Calculated properties

r2SCAN with HSE06 band edges run on wurtzite-stannite Cu2HgGeS4 (Pmn21), Ge on Cu's site (remark: further charges may be stable) finished: ε(+/3+) − Ev = 0.24 eV, Ec − ε(+/3+) = 0.94 eV